Computed values

DFT-HSE06 run on aluminium nitride, point defect Re_Al, charge -1, spin 5/2, about C3v symmetry, nucleus: Al with 4 N at 1.88 to 1.90 Å, 5.3 Å from the atom with the most spin, mean of 6 alike finished: aluminum-27 nuclear quadrupole coupling eQV_zz/h = 2.06 MHz, quadrupolar asymmetry parameter η_Q = 0.35, integrated spin magnetization in the atom's Voronoi volume = 0.003 electrons, integrated s spin density inside the atomic PAW sphere = 0.001 electrons, p contribution to the site's PAW-sphere spin magnetisation = 0.001 electrons